DFT results

ordered Sn0.125Si0.875C (R3m, #160), -1.5% [0001] uniaxial strain, lateral dimensions fixed
functional: GFN1-xTB (tight binding)
calculated minimum vertical band gap: 2.365 eV

Al8Te3Se3S2 (P3m1, #156), fixed Ga8Te3Se3S2 cell
functional: vdW-DF-cx
calculated energy band gap: 0.68 eV

antimony trichloride (SbCl3) (R-3, #148)
functional: PBE+D3
calculated minimum vertical band gap: 3.322 eV

ZrPtS4 (P3m1, #156)
functional: PBE+D3(BJ)
volume: 20.4 A^3/atom